Simulation summary

## the aqueous oxidation of the Ge-Ge bond of GeH(GeH3)(SiH3)-GeH3 (a cluster model of SiGe) by HO2⁻, 3 further explicit waters, etchant at 1 mol/L, one-step oxidation
ωB97M-V/C-PCM//B3LYP-D4 results
remark: this method missed its lab check; probably too high, as this functional overestimates saddles with a long O-O bond; ωB97M-V's barriers for Ge and SiGe are far above those from measured etch rates
Gibbs energy barrier at 25 °C (largest rise from the reactants or any minimum reached first): 116.7 kJ/mol
log10 of the Eyring rate per bond in s⁻¹ (25 °C, 1 mol/L of etchant): -7.7

## aqueous cleavage of the Ge-H bond of GeH(GeH3)2-H (a cluster model of germanium) by two HF, explicit solvation by 3 extra waters, 1 molar etchant in preassociated form, direct channel, not via an adduct
ωB97M-V/C-PCM//B3LYP-D4 results
remark: this method missed its lab check; ωB97M-V's barriers for Ge and SiGe are far above those from measured etch rates
Gibbs energy barrier at 25 °C (largest rise from the reactants or any minimum reached first): 153.7 kJ/mol
log10 of the Eyring rate per bond in s⁻¹ (25 °C, 1 mol/L of preassociated etchant): -14.1

## wet-etch step in which HF and H3O⁺ in water jointly break the Y-O bond of the Y2O3 cluster model Y(OH)2(H2O)-OY(OH)2(H2O), 3 more waters included explicitly, 1 mol dm⁻³ etchant with its components already associated, metal first takes up the new ligand
LC-ωPBE-D3(BJ)/SMD//B3LYP-D4 results
remark: this method missed its lab check; rough, as its top isn't a saddle; the metal has fewer neighbors than in many solids, so may react far more easily than its film; the metal may hold too few waters; ωB97M-V's barriers on metals are below measured ones; forms with a further bridge, which can be much lower, were left out
Gibbs energy barrier at 25 °C (largest rise from the reactants or any minimum reached first): 35.4 kJ/mol
log10 of the Eyring rate per bond in s⁻¹ (25 °C, 1 mol/L of preassociated etchant): 6.6

## aqueous Si–Cl bond breaking by H2O with HF as promoter in SiH(SiH3)2–Cl (cluster model for Si following halogen-based etching), 3 additional explicit water molecules, 1 M etchant, associative mechanism
DLPNO-CCSD(T)/CBS//B3LYP-D4 plus ωB97M-V/SMD solvation results
remark: this method missed its lab check; rough, as its top isn't a saddle
Gibbs energy barrier at 25 °C (largest rise from the reactants or any minimum reached first): 48.9 kJ/mol
log10 of the Eyring rate per bond in s⁻¹ (25 °C, 1 mol/L of etchant): 4.2

## aqueous cleavage of the As-O bond of As(OH)2-OAs(OH)2 (a cluster model of the native oxide of a III-V compound of As) by HF, explicit solvation by 3 further H2O, 1 mol/L etchant, second pathway other than the lowest identified, proceeding associatively
PBE0-D3(BJ)/SMD//B3LYP-D4 results
remark: this method missed its lab check
Gibbs energy barrier at 25 °C (largest rise from the reactants or any minimum reached first): 71.9 kJ/mol

## attack of HF(aq) that breaks the Si–N bond of Si(NH2)(OH)2-NH2 (a cluster representing silicon nitride), 3 additional explicit waters, etchant concentration 1 mol/L, associative mechanism, alternative to the lowest-energy path located
LC-ωPBE-D3(BJ)/SMD//B3LYP-D4 results
remark: this method missed its lab check; ωB97M-V's Si-N barriers are far below those from measured etch rates
Gibbs energy barrier at 25 °C (largest rise from the reactants or any minimum reached first): 35.3 kJ/mol

## Ge(GeH3)(OH)2-H + HO2⁻ reaction (aqueous Ge–H oxidation, Ge cluster model), 1 M etchant, +3 explicit H2O, multi-step oxidation
r²SCAN-D4/SMD//B3LYP-D4 results
remark: this method missed its lab check; ωB97M-V's barriers for Ge and SiGe are far above those from measured etch rates
Gibbs energy barrier at 25 °C (largest rise from the reactants or any minimum reached first): 58.5 kJ/mol
log10 of the Eyring rate per bond in s⁻¹ (25 °C, 1 mol/L of etchant): 2.5

## breaking of the silicon-silicon bond in SiH2(SiH3)-SiH3 (a molecular model of silicon) by liquid water, pure water, 3 explicit water molecules added, direct adduct-free alternative to the lowest pathway identified
r²SCAN-D4/SMD//B3LYP-D4 results
remark: this method missed its lab check
Gibbs energy barrier at 25 °C (largest rise from the reactants or any minimum reached first): 134.7 kJ/mol

## the aqueous cleavage of the Si-O bond of Si(OH)3-OSiH3 (a cluster model of SiO2) by NH2O⁻, 3 further explicit waters, etchant at 1 mol/L, associative path
r²SCAN-D4/SMD//B3LYP-D4 results
remark: this method missed its lab check
Gibbs energy barrier at 25 °C (largest rise from the reactants or any minimum reached first): 60.3 kJ/mol
log10 of the Eyring rate per bond in s⁻¹ (25 °C, 1 mol/L of etchant): 2.2

## the aqueous cleavage of the Hf-O bond of Hf(OH)3-OY(OH)2(H2O) (a cluster model of doped or mixed HfO2) by F⁻, 3 further explicit waters, etchant at 1 mol/L, a path on which the metal first binds the new group
r²SCAN-D4/SMD//B3LYP-D4 results
remark: this method missed its lab check; the metal has fewer neighbors than in many solids, so may react far more easily than its film; the metal may hold too few waters; ωB97M-V's barriers on metals are below measured ones; forms with a further bridge, which can be much lower, were left out
Gibbs energy barrier at 25 °C (largest rise from the reactants or any minimum reached first): 51.6 kJ/mol
log10 of the Eyring rate per bond in s⁻¹ (25 °C, 1 mol/L of etchant): 3.8

## the aqueous cleavage of the Si-C bond of Si(OH)3-CH(SiH3)2 (a cluster model of SiC or SiCO) by OH⁻, 3 further explicit waters, etchant at 1 mol/L, associative path
PBE0-D3(BJ)/SMD//B3LYP-D4 results
remark: this method missed its lab check
Gibbs energy barrier at 25 °C (largest rise from the reactants or any minimum reached first): 80.8 kJ/mol
log10 of the Eyring rate per bond in s⁻¹ (25 °C, 1 mol/L of etchant): -1.4

## the aqueous cleavage of the Si-N bond of Si(NH2)3-NH2 (a cluster model of silicon nitride) by water (helped by H2SO4), 3 further explicit waters, etchant at 1 mol/L, its parts already together, associative path
r²SCAN-D4/SMD//B3LYP-D4 results
remark: this method missed its lab check; ωB97M-V's Si-N barriers are far below those from measured etch rates
Gibbs energy barrier at 25 °C (largest rise from the reactants or any minimum reached first, even off the path): 45.6 kJ/mol
log10 of the Eyring rate per bond in s⁻¹ (25 °C, 1 mol/L of preassociated etchant): 4.8